First-principles data

Calculations on C$_{4}$GeSi$_{4}$Sn (P3m1) (biaxially strained by +1.5% in the (0001) plane, cell otherwise fixed) with rev-vdW-DF2 yield a strain-induced change in total energy of 7.577 meV/atom and a mean in-plane stress σ$_{∥}$ (positive = tensile) of 5.883 GPa.

Calculations on GeNiRe (F$\bar{4}$3m) with rSCAN yield a computed E$_{g}$ of 0.00 eV.

Calculations on GeSe$_{2}$Sn (Pmn2$_{1}$) with DFT-HSE06 yield a computed E$_{g}$ of 1.02 eV.

Calculations on ReSSe (P$\bar{6}$m2) with PBE+D3(BJ) yield a ΔH$_{f}$ of -0.25 eV atom⁻¹.

Calculations on GeNi$_{2}$Pt$_{2}$Si (Cm) (at the lattice parameters of Pt$_{2}$Pd$_{2}$GeSi) with DFT-PBEsol yield a N(E) within ~0.4 eV of E$_{F}$ of 0.463 states/eV per atom.

With PW91, we obtain for GeSi (Pmma) (+2.4% isotropic strain within the (100) plane) a strain-induced change in total energy of 13.29 meV/atom and a mean in-plane stress σ$_{∥}$ (positive = tensile) of 3.874 GPa.

With PBE+D3(BJ), we obtain for Hg$_{7}$MgO$_{8}$ (P3m1) a computed E$_{g}$ of 0.00 eV.

With DFT-r2SCAN, we obtain for HfO$_{6}$Sr$_{2}$Ti (P4/mmm) (remark: doubtful) an electron effective mass m* of 0.71 m0.

Calculations on CdHg$_{2}$S$_{3}$ (P3m1) with DFT-PBE yield a crystallographic density D$_{x}$ of 6.317 g cm⁻³, a mean NN distance of 2.586 Å, a unit-cell parameter a of 4.230 Å, a c-axis length of 10.34 Å and a mean S-site bond distance (CN = 4) of 2.589 Å.

With PET-OMAD-S+D3(BJ) (machine-learned potential), we obtain for BiSbSe$_{3}$ (R3m) (+0.5% isotropic strain within the (0001) plane) a cell volume per atom of 25.8 Å³ per atom.

With DFT (LDA), we obtain for Cl$_{3}$Cs$_{2}$I$_{3}$Tl$_{2}$ (R3m) (-1% isotropic strain within the (0001) plane) a reciprocal of the direction-averaged inverse hole effective mass of 0.642 m0.

With DFT-PBEsol, we obtain for monoclinic LiO$_{2}$Y (remark: doubtful) a reciprocal of the direction-averaged inverse hole effective mass of 1.344 m0.